DFT results

Compound & Symmetry & Case & Theory & Remark & Result & experimental value \\
\hline
FeBi$_6$O$_{12}$ (iron bismuth oxide) & R-3, rhombohedral & - & CHGNet 0.3.0 (machine-learned potential) & - & c$_{44}$ 23.88 GPa; Poisson's ratio (Hill) 0.184; polycrystalline P-wave velocity 2.641 km/s; aggregate shear-wave velocity V$_S$ 1.644 km/s; Debye temperature from elastic constants 218.9 K & - \\
PbMgSeTe & P2/m, monoclinic & - & r2SCAN & - & atomic volume 27.9 Å3/atom & - \\
Cs2AgBiBr6 & Fm-3m & +1% biaxial strain in the (111) plane & HSE06@PBE & - & theoretical energy gap 2.04 eV & unstrained Cs2AgBiBr6 (elpasolite (double perovskite), Fm-3m): band gap 2.19 eV (powder, indirect) \\
Ti$_2$MoWPt$_2$Al$_{10}$ & Fmm2, orthorhombic & at 5 GPa & vdW-DF2 & - & atomic volume 15.5 Å3/atom & - \\
Y$_2$ScGaN$_4$ (yttrium scandium gallium nitride) & Pmmm, orthorhombic & - & HSE06 & - & theoretical energy gap 1.54 eV & - \\
3R-MoSe2 & R3m & +2% uniaxial strain along [0001] & r2SCAN+D3(BJ) & - & atomic volume 20.8 Å3/atom & - \\
ZrV2Se4Te2 & P3m1 & spins alternating (10-10) planes & r2SCAN+rVV10 & - & magnetization M 0.00 μ_B/atom & - \\
AgNCO & Cm & - & HSE06+D3(BJ) & doubtful: it includes the strain energy of another functional's geometry & E − E(P21/m ordering) 36.95 meV per atom & - \\
intermetallic Sc$_5$PdIn$_4$ & P4/mmm, tetragonal & in the Sc$_5$PdGe$_4$ lattice & HISS & - & DOS near E$_F$ (about ±0.2 eV) 0.405 states/eV per atom & - \\
intermetallic WPd$_2$Pt & I4/mmm, tetragonal & +1.5% isotropic strain within the (001) plane & r2SCAN & - & atomic volume 15.2 Å3/atom & - \\
CaPd$_4$O$_8$ (calcium palladium oxide) & R-3m, rhombohedral & +3% isotropic strain within the (0001) plane & r2SCAN & - & mean in-plane normal stress in the tension-positive convention 6.774 GPa & - \\
BiTaO4 & I41/amd & - & AM05 & - & ΔE$_f$ -2.04 eV per atom & - \\
Mo2WPt6Cu3 & Cmmm & -1% biaxial strain in the (001) plane & r2SCAN+SOC & - & DOS near E$_F$ (about ±0.4 eV) 0.519 states/eV per atom & - \\
Li2BrI & P4/mmm & - & LDA & without LO-TO splitting & highest optical phonon frequency at Γ 293 cm⁻¹ & - \\
La$_6$Al$_2$NO & Fm-3m, cubic & - & HSE06 & - & theoretical energy gap 0.00 eV & - \\
TiNbMo$_2$O$_6$ (titanium niobium molybdenum oxide) & R3, rhombohedral & at 10 GPa & PBEsol & - & magnetization M 0.00 μ_B/atom & - \\
intermetallic CrRh$_2$Pb & I4/mmm, tetragonal & - & HSE06 & - & largest local spin magnetic moment μ$_{spin}$ 3.462 μB & - \\
intermetallic LaHgGa & P6$_3$/mmc, hexagonal & in the LaZnGa lattice & HSE06 & - & theoretical energy gap 0.00 eV & - \\
intermetallic TiNiZn$_4$Cd$_2$ & P4/mmm, tetragonal & - & PBEsol & - & atomic volume 15.1 Å3/atom & - \\
La$_3$O (lanthanum oxide) & R-3c, rhombohedral & - & MACE-MPA-0 (machine-learned potential) & - & lowest optical phonon frequency at Γ (imaginary shown as negative) 38.56 cm⁻¹ & - \\
PbSn$_4$S$_5$ (lead tin sulfide) & I4, tetragonal & - & PBEsol & - & ΔE$_f$ -0.47 eV per atom & - \\
intermetallic ScAu$_6$Zn & C2/m, monoclinic & P4/mmm configuration & AM05 & - & DOS near E$_F$ (about ±0.4 eV) 0.484 states/eV per atom & - \\
AgAlHBr3 & P1 & - & MS2 & - & hole effective mass m$_h$* harmonically averaged over directions 1.633 m_0 & - \\
C$_5$H$_5$NTe$_3$ & P-1, triclinic & - & rVV10 & - & first-shell N bond distance (max.) 1.360 angstrom & - \\
In$_5$Ga$_3$Se$_7$S & P3m1, trigonal & +2.4% biaxial strain parallel to (0001), zero out-of-plane strain & rev-vdW-DF2 & doubtful: the gap is so narrow that the bands may be crossed or inverted & theoretical lowest direct bandgap 0.196 eV & - \\
Fe$_6$InGaB (iron indium gallium boride) & P-6, hexagonal & spin-unpolarized & HSE06 & - & DOS near E$_F$ (about ±0.2 eV) 0.592 states/eV per atom & - \\
CoFe2Ni5 & Cmmm & - & PET-OMat-S (machine-learned potential) & - & atomic volume 11.0 Å3/atom & - \\
ReSTe & F-43m, cubic & uniaxial [110] strain of +1.5% & PBEsol & - & energy relative to the unstrained structure 1.667 meV per atom; uniaxial stress σ (positive in tension) 1.596 GPa & - \\
brookite titanium dioxide & - & uniaxial [100] strain of +1.5% & GFN1-xTB (tight binding) & doubtful & electron effective mass m* 2.84 m_0 & unstrained TiO2 (anatase, I41/amd): electron mass 1 m_e (approximate) \\
intermetallic TiCo$_4$Cu & F-43m, cubic & - & PBEsol & - & atomic volume 11.5 Å3/atom & - \\
intermetallic MnFe$_2$Pd$_2$Ni$_7$ & Pmm2, orthorhombic & +3% isotropic strain within the (001) plane & PBEsol & - & theoretical energy gap 0.00 eV & - \\
LaCoO$_3$ (lanthanum cobaltite) & Imma, orthorhombic & at 3 GPa & PBEsol & - & magnetization M 0.21 μ_B/atom & LaCoO3 (phase not stated): saturation moment per atom 0.12 μB (10 K, tensile-strained epitaxial film on LSAT(110), magnetization curve) \\